Simulation summary

amorphous SiO2 with 4.1 OH per nm², reaction O-H* + Ru(EtCp)2 → O-Ru(EtCp)* + EtCpH (Ru(EtCp)2 = bis(ethylcyclopentadienyl)ruthenium) at a full inhibitor layer of (dimethylamino)trimethylsilane (bound by SiMe3(NMe2) + H* → SiC3H9* + C2H7N; 2.8 per nm²), 1.45 nm² cell, gas at 10 Pa / transition-state theory on r²SCAN+rVV10 (remark: not checked against measurements; a higher saddle may lie on the way; an unconfirmed saddle; one patch of a glass that a learned potential made; the slab has a lower form; with estimated vibrations) / common logarithm of the net per-site reaction rate in s⁻¹ at 150 °C, competition from other reactions ignored: -45.6 / common logarithm of the net per-site reaction rate in s⁻¹ at 250 °C, competition from other reactions ignored: -37.6 / common logarithm of the net per-site reaction rate in s⁻¹ at 350 °C, competition from other reactions ignored: -32.0
W(110) (clean surface), reaction phenol → OPh* + H* (by O-H scission), lateral cell area 1.13 nm², under 10 Pa of gas / transition-state theory on optB88-vdW//r²SCAN+rVV10 (remark: r2SCAN+rVV10 missed its lab check on sticking probabilities) / common logarithm of the net per-site reaction rate in s⁻¹ at 150 °C, competition from other reactions ignored: 4.4 / common logarithm of the net per-site reaction rate in s⁻¹ at 250 °C, competition from other reactions ignored: 4.4 / common logarithm of the net per-site reaction rate in s⁻¹ at 350 °C, competition from other reactions ignored: 4.3 / common logarithm of the net per-site reaction rate in s⁻¹ at 450 °C, competition from other reactions ignored: 4.3